According to PET-OMat-S (machine-learned potential), Ta₇VCr₂Mn₂ (space group I4mm, tetragonal) has a ΔEf of -0.09 eV per atom. At the DFT-HSE06 level, Zr₂Nb₂CN (space group P4mm, tetragonal) shows a ΔEf of -0.71 eV per atom. According to PET-OMat-S (machine-learned potential), Co₂Ni₃Cu₂Al₇ (space group Amm2, orthorhombic) has a ΔEf of -0.52 eV per atom. At the DFT (LDA) level, Hf₂ZrS₂Se₄ (space group C2/m, monoclinic) (remark: doubtful: it includes the strain energy of another functional's geometry) shows a ΔEf of -1.44 eV per atom. At the DFT (LDA) level, Ti₄Cu₂O (space group Fd-3m, cubic) (remark: doubtful: it includes the strain energy of another functional's geometry) shows a ΔEf of -1.04 eV per atom. At the DFT (LDA) level, GaAl2P2Sb (space group I-4m2) (remark: doubtful: it includes the strain energy of another functional's geometry) shows a ΔEf of -0.35 eV per atom. At the DFT-HSE06 level, VWIrRh₅ (space group Amm2, orthorhombic) shows a ΔEf of -0.45 eV per atom. At the OFR2 level, Ti₅Ni₆Al (space group Immm, orthorhombic) (remark: doubtful: it includes the strain energy of another functional's geometry) shows a ΔEf of -0.43 eV per atom. At the DFT-r2SCAN level, Hf2ZrS3Se3 (space group P31m) (remark: doubtful: it includes the strain energy of another functional's geometry) shows a ΔEf of -1.69 eV per atom. At the PET-OMat-S (machine-learned potential) level, MoNiP (space group Pnma, orthorhombic) shows a ΔEf of -0.55 eV per atom. According to SevenNet-l3i5 (machine-learned potential), Mn5Fe2Ni3 (space group P4/mmm) has a ΔEf of -0.02 eV per atom. According to DFT-PBEsol, BaCuO₂ (space group P3₁21, trigonal) has a ΔEf of -1.63 eV per atom. At the PET-OMAD-S (machine-learned potential) level, Mg₃Ga (space group R-3m, rhombohedral) shows a ΔEf of -0.08 eV per atom. According to MACE-MPA-0 (machine-learned potential), K₂PbSn₂Se₄ (space group C2/m, monoclinic) has a ΔEf of -0.73 eV per atom. At the DFT-PBEsol level, HfTiAu8Zn6 (space group Cmmm) shows a ΔEf of -0.29 eV per atom. At the DFT-PBEsol level, Lu₄S₅O₃ (space group Cm, monoclinic) shows a ΔEf of -2.12 eV per atom. At the DFT-HSE06 level, beta-Cu2V2O7 (space group C2/c) (remark: not the ground state) shows a ΔEf of -1.83 eV per atom. At the DFT-r2SCAN level, Ta₄VSi (space group Amm2, orthorhombic) shows a ΔEf of -0.16 eV per atom. At the DFT-r2SCAN level, Li₄SnSiS₆ (space group P1, triclinic) shows a ΔEf of -1.15 eV per atom. According to r2SCAN+D3(BJ), Sb4Se3Te3 (space group Cm) has a ΔEf of -0.22 eV per atom. At the vdW-DF-cx level, Mg₃Ta₂TiOs₆ (space group Cmmm, orthorhombic) shows a ΔEf of -0.14 eV per atom. At the PET-MAD-S 1.6 (machine-learned potential) level, ordered In₀.₈Al₀.₂N (space group Cm, monoclinic) shows a ΔEf of -0.38 eV per atom. At the DFT-r2SCAN level, YbAgIn2 (space group Cmcm) (remark: doubtful: two programs disagree under PBEsol) shows a ΔEf of -0.43 eV per atom. According to DFT-HSE06, β-MgMoO₄ (space group C2/m, monoclinic) has a ΔEf of -2.32 eV per atom. In the lab, MgMoO4 (C2/m) shows a formation enthalpy of -335.5 kcal/mol (298 K).